Calculated properties

According to r2SCAN+rVV10, CF2 adsorbed on bare monoclinic ZrO2(001) (coverage 0.93 per nm², intact) (remark: the surface is metastable, as it has a lower form; at best metastable, as a reacted form is lower in r2SCAN+rVV10; a bond of the surface opens) has an E_def,surf of 1.31 eV, an adsorbate strain energy (distortion/interaction analysis) of 0.30 eV, an adsorbate-surface interaction energy relative to the deformed fragments of -2.66 eV, a non-local van der Waals contribution to the adsorption energy of -0.18 eV, a ZPE change on adsorption of 0.10 eV and a highest adsorbate harmonic frequency of 1135 cm-1.
According to hybrid DFT (HSE06), La_{i} in α-quartz GeO2 (P3_121) (in the lowest form on its migration path) (remark: a rival form or path lies close; depends on the cell's size; not checked against measurements) has a defect relaxation volume in charge state +3 at EF = E_VBM of 17.9 Å^3 and an Ω_rel for q = +3 with EF at the conduction-band minimum of 44.8 Å^3.
At the DD-PBE0 level, interstitial Cl in amorphous In-Ga oxide (In:Ga = 2:1) (at a site where it rests at charge -1 as a chloride ion, with Cl bonded to Ga at 2.28 Å, In at 2.78 Å, In at 2.86 Å, Fermi level at the conduction band minimum, against ½Cl2) (remark: a learned potential made the glass; not checked against measurements; one site in one model) shows a ΔEf (charge -1) of -0.57 eV.
According to r2SCAN+rVV10, HBr adsorbed on fluorinated α-Al2O3(1-102), with 8.2 terminal F and 8.2 bridging F per nm² (coverage 0.82 per nm², intact) (remark: the surface is metastable, as it has a lower form) has a total Bader charge summed over the adsorbate atoms, net of nuclear charge of 0.03 e and a ΔE_vac on adsorption of -0.10 eV.
At the DFT (r2SCAN) level, a Ga atom (bonded to 4 O; 3.06 Å from the defect) at interstitial H (charge -1; as H on metal; nearest metals Zn at 1.6 Å, In at 1.9 Å, In at 2.8 Å, Ga at 3.1 Å and In at 3.4 Å) in amorphous 3:2:1 indium-gallium-zinc oxide (remark: such values missed their lab check; a learned potential made the glass; usually not the lowest form at this charge; includes a lasting rearrangement of the glass) shows a ⁷¹Ga C_Q of -13.0 MHz and a ηQ of 0.34.
At the r2SCAN+rVV10 level, the band of the Si-O stretch of OH bonded to Si (mixed with the motion of the slab's own bonds; bend of OH bonded to Si; the lower in wavenumber of 2 such; 2 modes per cell) at the reacting site after the step Mg-O-H* + HfCl4 → Mg-O-HfCl3* + HCl (earlier: MgCp2 binds at O-H and loses Cp as CpH, then H2O replaces the grafted group's Cp with OH, releasing CpH) on α-cristobalite SiO2(101) slab bearing 4.9 single silanols (≡Si-OH) per square nanometer of surface (1.6 nm² cell) (remark: such values missed their lab check in r2SCAN+rVV10; the product may have lower forms) shows a position of the band's lowest-lying mode in the harmonic approximation of 926 cm-1 and a harmonic wavenumber of the highest mode in the band of 932 cm-1.
At the hybrid DFT (HSE06) level, Mo_{i} in orthorhombic Sb2Se3 (remark: a lower state may be missing; less sure for a partly filled d or f shell; a charge may not be stable; an unsure finite-size correction; this method missed its lab check) shows an E(6+/5+) - E_VBM of 0.04 eV and an E_CBM - E(6+/5+) of 1.41 eV.
According to rev-vdW-DF2, Al(C2H5)3Cl on the mixed aluminum/ruthenium-terminated RuAl (110) surface (remark: this method missed its lab check; a bond is so stretched that an adsorbate may be little more than its pieces; some starts fell apart, so it may be short-lived) has an E_f (vs. Al(s), CH4(g), HCl(g), H2(g)) of 1.48 eV.
At the r2SCAN molecular dynamics level, the recoil ejection of MoCl from the surface of clean Mo(110) + 7.2 Cl/nm² (kick along the outward normal to the group MoCl as a whole with ligands that it shared with its neighbours, which has 10 Mo-Mo, 1 Mo-Cl and 2 Cl-Mo bonds to the surface and whose Mo lies 1.90 Å below the highest atom, 0.84 nm² cell at 0 K, one trajectory after a recoil of 10.42 eV) shows a Δz(MoCl, t = 14.59 fs) of 0.56 Å, a Δz(MoCl, t = 30 fs) of 1.08 Å, a Δz(MoCl, t = 44.56 fs) of 1.50 Å, a Δz(MoCl, t = 67.12 fs) of 2.07 Å, a Δz(MoCl, t = 88.94 fs) of 2.55 Å and a Δz(MoCl, t = 115.12 fs) of 3.03 Å.
According to hybrid DFT (HSE06), Ge_{S} in B1 PbS (remark: a lower state may be missing; this method missed its lab check on levels) has a ZPL (e⁻ capture at q = -1) of 0.64 eV, a lattice relaxation energy for electron capture by the -1 charge state of 0.20 eV, an average phonon energy ⟨ħω⟩ for electron trapping at a defect of charge -1 of 16 meV, a lower-bound estimate of the Huang–Rhys parameter S for electron trapping in charge state -1 of 13.0, a classical ΔEb for nonradiative electron capture at charge -1 of 0.24 eV and a luminescence peak if a centre of charge -1 captures an electron radiatively of 0.44 eV.
At the hybrid DFT (HSE06) level, Ta on Hf's site next to interstitial H in HfZrO4 (Pc) (polar orthorhombic phase, Hf and Zr in alternate (001) planes, charge +1, spin 1/2, about C1 symmetry, nucleus: H with 1 O at 0.98 Å, 1 Zr at 2.42 Å and 1 Hf at 2.44 Å, part of the defect, 2.74 Å from the atom with the most spin) (remark: this charge is never the stable one) shows a ¹H isotropic hyperfine coupling constant of 2.42 MHz, a T(¹H) (A∥ = A_iso + 2T) of 4.78 MHz, an atomic spin population (Voronoi partitioning) of 0.021 electrons and an integrated s spin density inside the atomic PAW sphere of 0.001 electrons.
At the HISS level, one H atom captured in an O vacancy in a-InHfZnO_x (In:Hf:Zn = 3:1:2) (mean over sites) (remark: a learned potential made the glass; not checked against measurements) shows a reaction energy per H atom for vacancy filling by H2 gas (negative if favourable), vacancy charge 0 empty and +1 filled, EF at the conduction band minimum of -0.16 eV and a reaction energy per H atom for vacancy filling by H2 gas (negative if favourable), vacancy charge +2 empty and +1 filled, EF at the conduction band minimum of -0.95 eV.